Calculated properties

r²SCAN predicts that V$_{2}$PdAu$_{2}$ in C2/m, no. 12 has a maximum local magnetic moment of 2.21 μB, a magnetization of 0.00 T, an abs((N_↑ − N_↓)/(N_↑ + N_↓)) at E$_{F}$ of 0.00 % and an E(lowest non-FM order) − E(FM) of -117 meV per magnetic atom.
r²SCAN predicts that the (NH$_{4}$)$_{2}$KSiF$_{7}$(011) surface in P2$_{1}$2$_{1}$2$_{1}$, no. 19 has an ionization energy of 8.29 eV.
r²SCAN predicts that the SrAu$_{2}$S$_{2}$(105) surface in I4$_{1}$/amd, no. 141 (remark: perhaps lowered by a distortion) has a surface energy γ of 0.54 J m⁻².
r2SCAN+U predicts that Li$_{5}$Fe$_{7}$O$_{3}$F$_{13}$ in P1, no. 1 (remark: the magnetic order is undecided) has a maximum local magnetic moment of 3.38 μB, a magnetization of 0.44 T and an E(lowest non-FM order) − E(FM) of -40 meV per magnetic atom.